hydrogen interstitial (H_i) in amorphous Sn-Zn oxide with Sn:Zn = 1:1 / DD-PBE0 (remark: a learned potential made the glass; leaves out levels buried in the valence band) / site-to-site standard deviation of the filled Kohn-Sham H level, q = -1 0.20 eV
interstitial H in amorphous SnO2 / HSE06 (remark: a learned potential made the glass; probably too shallow; leaves out levels buried in the valence band) / site-to-site standard deviation of the filled Kohn-Sham H level, q = -1 0.33 eV